Simulation summary

Calculations on a neutral vacant aluminum site in Sr2AlNbO6 [I4/m] (periodic cell with 40 atoms) with DFT (r2SCAN) (remark: doubtful: the moment doesn't fit the electron count, so bands are partly filled on this k-mesh) yield a total magnetization of the cell of 2.635 μB and a largest local magnetic moment (spin contribution) of 0.357 μB.
With DFT (r2SCAN), we obtain for neutral interstitial rubidium in Rb4AuBr3 [Cmmm] (periodic cell with 32 atoms) a total magnetization of the cell of 1 μB and a largest local magnetic moment (spin contribution) of 0.043 μB.
With DFT (r2SCAN), we obtain for niobium substituting for scandium in 2H-ScCuO2 [P6_3/mmc] (sublattice concentration 1/8) a total magnetization of the cell of 2 μB.
Calculations on lead substituting for niobium in Ba2LaNbO6 [C2/m] (sublattice concentration 1/4) with r2SCAN+rVV10 yield a total magnetization of the cell of 1 μB and a largest local magnetic moment (spin contribution) of 0.146 μB.
Calculations on titanium substituting for bismuth in Li2YBiTe4 [P2/m] (sublattice concentration 1/4) with DFT (PBEsol) yield a total magnetization of the cell of 1 μB and a largest local magnetic moment (spin contribution) of 0.878 μB.
Calculations on a neutral vacant chlorine site (next to 1 Yb) in Cs2YbCl4 [I4/mmm] (periodic cell with 35 atoms) with SOGGA (remark: 4f moments left out) yield a total magnetization of the cell of 1 μB and a largest local magnetic moment (spin contribution) of 0.093 μB.
Calculations on vanadium substituting for hafnium in La2Hf3O9 [I23] (sublattice concentration 1/6) with r2SCAN+D3(BJ)-ATM yield a total magnetization of the cell of 1 μB and a largest local magnetic moment (spin contribution) of 0.815 μB.
Calculations on neutral interstitial fluorine in Cs2Cu3HfF12 [R-3m] (periodic cell with 36 atoms) with r2SCAN+D3(BJ) (remark: not the ground state) yield a total magnetization of the cell of 7 μB and a largest local magnetic moment (spin contribution) of 0.998 μB.